First-principles data

According to HSE06 hybrid DFT, Mg on Zr's site next to a vacancy of O in monoclinic ZrO2 [P21/c] (charge +1, spin 1/2, on the O site with 3 Zr at a mean 2.09 Å, about C1 symmetry, nucleus: Zr with 7 O at 2.03 to 2.27 Å, 2.21 Å from the atom with the most spin) (remark: this charge is never the stable one) has a ⁹¹Zr quadrupole coupling constant C_Q of 22.0 MHz, an asymmetry of the EFG tensor of 0.88, a Voronoi spin population of the atom of -0.010 electrons, a local s-channel spin population (PAW-sphere projection) of -0.002 electrons, a p contribution to the site's PAW-sphere spin magnetisation of -0.001 electrons and a d-orbital spin population in the atom's PAW sphere of -0.008 electrons.